Compound; Case; Theory; Remark; Result
gaseous TeMePh; name: methyl(phenyl)tellurium; binary-encounter-Bethe (BEB) theory on G0W0 levels//ωB97X-D3(BJ); not checked against measurements; "Maxwellian-averaged ionization rate coefficient at an electron temperature of 2 eV 1.5e-15 m³/s; Maxwellian-averaged ionization rate coefficient at an electron temperature of 3 eV 8.8e-15 m³/s; Maxwellian-averaged ionization rate coefficient at an electron temperature of 5 eV 4.4e-14 m³/s; Maxwellian-averaged ionization rate coefficient at an electron temperature of 10 eV 1.9e-13 m³/s"
gaseous TeH(SH); name: hydrido(sulfanyl)tellurium; binary-encounter-Bethe (BEB) theory on G0W0 levels//ωB97X-D3(BJ); not checked against measurements; "Maxwellian-averaged ionization rate coefficient at an electron temperature of 2 eV 6.7e-16 m³/s; Maxwellian-averaged ionization rate coefficient at an electron temperature of 3 eV 4.4e-15 m³/s; Maxwellian-averaged ionization rate coefficient at an electron temperature of 5 eV 2.3e-14 m³/s; Maxwellian-averaged ionization rate coefficient at an electron temperature of 10 eV 9.5e-14 m³/s"
gaseous IrCp(CO)(SMe2); name: carbonyl(cyclopentadienyl)(dimethyl sulfide)iridium; binary-encounter-Bethe (BEB) theory on G0W0 levels//ωB97X-D3(BJ); not checked against measurements; "Maxwellian-averaged ionization rate coefficient at an electron temperature of 2 eV 2.6e-15 m³/s; Maxwellian-averaged ionization rate coefficient at an electron temperature of 3 eV 1.4e-14 m³/s; Maxwellian-averaged ionization rate coefficient at an electron temperature of 5 eV 6.4e-14 m³/s; Maxwellian-averaged ionization rate coefficient at an electron temperature of 10 eV 2.7e-13 m³/s"
gaseous PtCl4; name: platinum tetrachloride; binary-encounter-Bethe (BEB) theory on Hartree-Fock orbitals with an ωB97M-V threshold; not checked against measurements; "Maxwellian-averaged ionization rate coefficient at an electron temperature of 2 eV 1.8e-16 m³/s; Maxwellian-averaged ionization rate coefficient at an electron temperature of 3 eV 2.1e-15 m³/s"
gaseous InH2; name: indium dihydride; binary-encounter-Bethe (BEB) theory on G0W0 levels//ωB97X-D3(BJ); not checked against measurements; "Maxwellian-averaged ionization rate coefficient at an electron temperature of 2 eV 5.2e-16 m³/s; Maxwellian-averaged ionization rate coefficient at an electron temperature of 3 eV 2.8e-15 m³/s; Maxwellian-averaged ionization rate coefficient at an electron temperature of 5 eV 1.3e-14 m³/s; Maxwellian-averaged ionization rate coefficient at an electron temperature of 10 eV 5.1e-14 m³/s"
gaseous WCl2Br3; name: tribromodichlorotungsten; binary-encounter-Bethe (BEB) theory on G0W0 levels//ωB97X-D3(BJ); not checked against measurements; "Maxwellian-averaged ionization rate coefficient at an electron temperature of 2 eV 7.8e-16 m³/s; Maxwellian-averaged ionization rate coefficient at an electron temperature of 3 eV 6.3e-15 m³/s; Maxwellian-averaged ionization rate coefficient at an electron temperature of 5 eV 4e-14 m³/s; Maxwellian-averaged ionization rate coefficient at an electron temperature of 10 eV 1.9e-13 m³/s"
gaseous AsMe2Ph; name: dimethyl(phenyl)arsine; binary-encounter-Bethe (BEB) theory on Hartree-Fock orbitals with an ωB97M-V threshold; not checked against measurements; "Maxwellian-averaged ionization rate coefficient at an electron temperature of 2 eV 9.5e-16 m³/s; Maxwellian-averaged ionization rate coefficient at an electron temperature of 3 eV 6.3e-15 m³/s"
gaseous Cr(CO)4(N2); name: tetracarbonyl(dinitrogen)chromium; binary-encounter-Bethe (BEB) theory on Hartree-Fock orbitals with an ωB97M-V threshold; "not checked against measurements; its ionization threshold is unsure"; "Maxwellian-averaged ionization rate coefficient at an electron temperature of 2 eV 4.8e-16 m³/s; Maxwellian-averaged ionization rate coefficient at an electron temperature of 3 eV 2.8e-15 m³/s; Maxwellian-averaged ionization rate coefficient at an electron temperature of 5 eV 1.6e-14 m³/s; Maxwellian-averaged ionization rate coefficient at an electron temperature of 10 eV 8.8e-14 m³/s"
gaseous SnH3(OH); name: trihydrido(hydroxo)tin; binary-encounter-Bethe (BEB) theory on G0W0 levels//ωB97X-D3(BJ); not checked against measurements; "Maxwellian-averaged ionization rate coefficient at an electron temperature of 2 eV 1.3e-16 m³/s; Maxwellian-averaged ionization rate coefficient at an electron temperature of 3 eV 1.3e-15 m³/s; Maxwellian-averaged ionization rate coefficient at an electron temperature of 5 eV 9.2e-15 m³/s; Maxwellian-averaged ionization rate coefficient at an electron temperature of 10 eV 4.9e-14 m³/s"
gaseous SnMe(NH2)2; name: diamido(methyl)tin; binary-encounter-Bethe (BEB) theory on G0W0 levels//ωB97X-D3(BJ); not checked against measurements; "Maxwellian-averaged ionization rate coefficient at an electron temperature of 2 eV 7.3e-16 m³/s; Maxwellian-averaged ionization rate coefficient at an electron temperature of 3 eV 4.5e-15 m³/s; Maxwellian-averaged ionization rate coefficient at an electron temperature of 5 eV 2.4e-14 m³/s; Maxwellian-averaged ionization rate coefficient at an electron temperature of 10 eV 1.1e-13 m³/s"
gaseous GeEt3; name: triethylgermanium; binary-encounter-Bethe (BEB) theory on G0W0 levels//ωB97X-D3(BJ); not checked against measurements; "Maxwellian-averaged ionization rate coefficient at an electron temperature of 2 eV 9.3e-16 m³/s; Maxwellian-averaged ionization rate coefficient at an electron temperature of 3 eV 6e-15 m³/s; Maxwellian-averaged ionization rate coefficient at an electron temperature of 5 eV 3.5e-14 m³/s; Maxwellian-averaged ionization rate coefficient at an electron temperature of 10 eV 1.7e-13 m³/s"
gaseous Ta(O)H2; name: dihydridooxotantalum; binary-encounter-Bethe (BEB) theory on G0W0 levels//ωB97X-D3(BJ); not checked against measurements; "Maxwellian-averaged ionization rate coefficient at an electron temperature of 2 eV 3e-16 m³/s; Maxwellian-averaged ionization rate coefficient at an electron temperature of 3 eV 2.2e-15 m³/s; Maxwellian-averaged ionization rate coefficient at an electron temperature of 5 eV 1.3e-14 m³/s; Maxwellian-averaged ionization rate coefficient at an electron temperature of 10 eV 6e-14 m³/s"
gaseous CoMe(CO)2; name: dicarbonyl(methyl)cobalt; binary-encounter-Bethe (BEB) theory on Hartree-Fock orbitals with an ωB97M-V threshold; "not checked against measurements; its ionization threshold is unsure"; "Maxwellian-averaged ionization rate coefficient at an electron temperature of 2 eV 3.9e-16 m³/s; Maxwellian-averaged ionization rate coefficient at an electron temperature of 3 eV 2.4e-15 m³/s"
gaseous APTES; name: (3-aminopropyl)triethoxysilane; binary-encounter-Bethe (BEB) theory on G0W0 levels//ωB97X-D3(BJ); not checked against measurements; "Maxwellian-averaged ionization rate coefficient at an electron temperature of 2 eV 6.7e-16 m³/s; Maxwellian-averaged ionization rate coefficient at an electron temperature of 3 eV 6e-15 m³/s; Maxwellian-averaged ionization rate coefficient at an electron temperature of 5 eV 4.3e-14 m³/s; Maxwellian-averaged ionization rate coefficient at an electron temperature of 10 eV 2.4e-13 m³/s"
gaseous Ge(OMe)3; name: trimethoxogermanium; binary-encounter-Bethe (BEB) theory on G0W0 levels//ωB97X-D3(BJ); not checked against measurements; "Maxwellian-averaged ionization rate coefficient at an electron temperature of 2 eV 3.8e-16 m³/s; Maxwellian-averaged ionization rate coefficient at an electron temperature of 3 eV 3.1e-15 m³/s; Maxwellian-averaged ionization rate coefficient at an electron temperature of 5 eV 2.1e-14 m³/s; Maxwellian-averaged ionization rate coefficient at an electron temperature of 10 eV 1.1e-13 m³/s"
gaseous CHClBrI; name: bromochloroiodomethane; binary-encounter-Bethe (BEB) theory on G0W0 levels//ωB97X-D3(BJ); not checked against measurements; "Maxwellian-averaged ionization rate coefficient at an electron temperature of 2 eV 5.4e-16 m³/s; Maxwellian-averaged ionization rate coefficient at an electron temperature of 3 eV 4.3e-15 m³/s; Maxwellian-averaged ionization rate coefficient at an electron temperature of 5 eV 2.6e-14 m³/s; Maxwellian-averaged ionization rate coefficient at an electron temperature of 10 eV 1.2e-13 m³/s"